Computed values

When the (11-20) surface of LaYO3 (lanthanum yttriate) in P3m1 (7.6 Å thick film) is calculated with MACE-MPA-0 (machine-learned potential), the surface energy γ is 1.1 J m-2. We ran PBE on the (010) surface of Ta2NbCN2 in Amm2 (18.5 Å thick film) and found that its surface energy γ is 3.1 J m-2.